Computed values

Ir2Ge3Sb3 (R3); the learned potential PET-MAD, at its own relaxed structure and not DFT's; average atomic volume calculated with a machine-learning force field (MLFF) 22.73 Å^3/atom; formation energy calculated with a machine-learned force field (MLFF) -0.138 eV atom⁻¹; MLIP-predicted energy above the convex hull of competing phases 157 meV/atom
CsBaAlF6 (R-3m); the learned potential PET-MAD, at its own relaxed structure and not DFT's; average atomic volume calculated with a machine-learning force field (MLFF) 16.67 Å^3/atom; formation energy calculated with a machine-learned force field (MLFF) -3.848 eV atom⁻¹; MLIP-predicted energy above the convex hull of competing phases -16 meV/atom
Pb3Br2F4 (Cmme); the learned potential PET-MAD, at its own relaxed structure and not DFT's; average atomic volume calculated with a machine-learning force field (MLFF) 21.52 Å^3/atom; formation energy calculated with a machine-learned force field (MLFF) -2.026 eV atom⁻¹; MLIP-predicted energy above the convex hull of competing phases 63 meV/atom
Li2Ag2GeS4 (Ibam); the learned potential PET-MAD, at its own relaxed structure and not DFT's; average atomic volume calculated with a machine-learning force field (MLFF) 26.55 Å^3/atom; formation energy calculated with a machine-learned force field (MLFF) -0.658 eV atom⁻¹; MLIP-predicted energy above the convex hull of competing phases 79 meV/atom
Ni12Si5 (I4/m); the learned potential PET-OMATPES, at its own relaxed structure and not DFT's; average atomic volume calculated with a machine-learning force field (MLFF) 10.99 Å^3/atom; formation energy calculated with a machine-learned force field (MLFF) -0.476 eV atom⁻¹; MLIP-predicted energy above the convex hull of competing phases 7 meV/atom